{"compound": "ordered RbTa0.5Nb0.5O3", "space_group": "Pmm2", "method": "r²SCAN", "net spin moment [μB per atom]": 0.00}
{"compound": "CrLaN3", "space_group": "Pm-3m", "method": "PBE", "net spin moment [μB per atom]": 0.00}
{"compound": "FeNiS4", "space_group": "P2_1/c", "method": "r²SCAN", "net spin moment [μB per atom]": 0.00}
{"compound": "Ti5Sb3", "space_group": "P6_3/mcm", "method": "PBE", "net spin moment [μB per atom]": 0.14}
{"compound": "CdSiTe3", "space_group": "C2/m", "method": "vdW-DF3-opt2", "net spin moment [μB per atom]": 0.00}
{"compound": "Ni2GdSi2", "space_group": "I4/mmm", "method": "r²SCAN", "net spin moment [μB per atom]": 0.00}
{"compound": "AlCuSe2", "space_group": "Pna2_1", "method": "r²SCAN", "net spin moment [μB per atom]": 0.00}
{"compound": "Ni5SrSi2P", "space_group": "Cmcm", "method": "r²SCAN", "net spin moment [μB per atom]": 0.00}
{"compound": "KCrBr2F2", "space_group": "C2/c", "method": "r²SCAN+U", "remark": "the magnetic order is undecided", "net spin moment [μB per atom]": 0.50}
{"compound": "Cs2Cr2Se3", "space_group": "P21/m", "method": "PBE", "net spin moment [μB per atom]": 0.00}
{"compound": "CrCs2S3", "space_group": "C2/m", "method": "r²SCAN", "net spin moment [μB per atom]": 0.00}
{"compound": "HgTl2SiS4", "space_group": "I-42m", "method": "r²SCAN+rVV10", "net spin moment [μB per atom]": 0.00}
{"compound": "CaPoF6", "space_group": "P-1", "method": "HSE06", "net spin moment [μB per atom]": 0.00}
{"compound": "AlWTi2", "space_group": "I4/mmm", "method": "r²SCAN", "net spin moment [μB per atom]": 0.00}
{"compound": "OsO2", "space_group": "Pbcn", "method": "PBEsol", "net spin moment [μB per atom]": 0.00}
{"compound": "AlSc2Si2", "space_group": "Immm", "method": "r²SCAN", "net spin moment [μB per atom]": 0.00}
{"compound": "Tl5KS3", "space_group": "Cm", "method": "r²SCAN", "net spin moment [μB per atom]": 0.00}
{"compound": "BiKF6", "space_group": "Fm-3m", "method": "r²SCAN", "net spin moment [μB per atom]": 0.00}
{"compound": "GaSrGe", "space_group": "P6_3mc", "method": "r²SCAN", "net spin moment [μB per atom]": 0.00}
{"compound": "FeNpSi", "space_group": "Pnma", "method": "r²SCAN", "net spin moment [μB per atom]": 0.00}
{"compound": "ZrIrBi", "space_group": "F-43m", "method": "r²SCAN+rVV10", "net spin moment [μB per atom]": 0.00}
{"compound": "ordered K0.5Na0.5MnAs", "space_group": "P4/nmm", "method": "r²SCAN", "net spin moment [μB per atom]": 0.00}
{"compound": "LuLaF6", "space_group": "Pmc2_1", "method": "r²SCAN", "net spin moment [μB per atom]": 0.00}
{"compound": "Al6Fe6Y", "space_group": "Immm", "method": "r²SCAN", "net spin moment [μB per atom]": 0.94}